Calculated properties

| formula | space group | case | method | density of states within about 0.2 eV of the Fermi energy [states/eV per atom] |
|---|---|---|---|---|
| Co3Ga2B2 | Cmmm | on the lattice of Co3Al2B2 | DFT (PBEsol) | 0.640 |